Simulation summary

r2SCAN predicts that Ca12Pd6Bi in Im-3, cubic has a free-carrier plasma energy without interband screening of 2.03 eV, a lowest plasmon excitation energy of 10.05 eV, a negative of the ratio of the real to the imaginary part of the permittivity at 633 nm of 0.05, a solar-weighted absorptance of an optically thick sample of 45 %, a light transmittance τ_v of a 10 nm layer of 37 % and an average interband ε₂ between 800 and 2500 nm of 32.